Computed values

| formula | system | theory | remark | work function Φ of the uncoated substrate [eV] |
|---|---|---|---|---|
| bare Ir(111) | ordered monolayer of the amine C4H11N (R-NH2 → RNH2*, R = butyl), 4.49 molecules per nm², 2 per cell | rev-vdW-DF2 | not checked against measurements | 5.79 |
| bare Al(111) | ordered monolayer of the phosphonic acid C12H11O3P (R-PO(OH)2 → RPO3H* + ½ H2, R = biphenyl-4-yl), 3.63 molecules per nm², 1 per cell | rev-vdW-DF2 | not checked against measurements | 4.25 |
| clean Rh(111) | ordered monolayer of the carboxylic acid C12H24O2 (R-COOH → RCOO* + ½ H2, R = undecyl), packing density 4.6 molecules/nm², 2 per supercell | optB88-vdW on rev-vdW-DF2 geometries | not checked against measurements; noisy by about 0.05 eV | 5.47 |
| clean Pt(111) | ordered monolayer of the carboxylic acid C7HF5O2 (R-COOH → RCOO* + ½ H2, R = pentafluorophenyl), packing density 4.28 molecules/nm², 2 per supercell | optB88-vdW on rev-vdW-DF2 geometries | not checked against measurements; noisy by about 0.05 eV | 5.99 |